Calculated properties

DFT-r2SCAN gives Pd3AlH (P4/mbm, no. 127) an E_f of -0.55 eV per atom.
DFT-r2SCAN predicts that Hf4ZrC4N (C2/m, no. 12) has an E_f of -1.28 eV per atom.
DFT-r2SCAN gives Sr4GeSi3O8(OH)8 (P1, no. 1) an E_f of -2.33 eV per atom.
DFT-r2SCAN predicts that Ta2SiC3 (R3m, no. 160) has an E_f of -0.23 eV per atom.
r²SCANh predicts that Hf16Ti6IrNbO48 (Cmmm, no. 65) has an E_f of -3.51 eV per atom.
DFT-r2SCAN gives Ba2LuHfHO5 (Pmc2_1, no. 26) an E_f of -3.18 eV per atom.
DFT-r2SCAN gives LiTa3Ru4 (I4/mmm, no. 139) an E_f of -0.46 eV per atom.
vdW-DF-cx gives ordered Bi2Te2.5S0.5 (Cm, no. 8) an E_f of -0.23 eV per atom.
DFT-r2SCAN predicts that BaPd2Sn (P6_3/mmc, no. 194) has an E_f of -0.73 eV per atom.
DFT-r2SCAN predicts that Mn2TaWN4 (Pmmn) has an E_f of -0.78 eV per atom.
r²SCAN+rVV10 predicts that Ba2NbAs3 (Pnma, no. 62) has an E_f of -1.12 eV per atom.
DFT-r2SCAN gives TiRe3N2 (P63/mmc) an E_f of -0.67 eV per atom.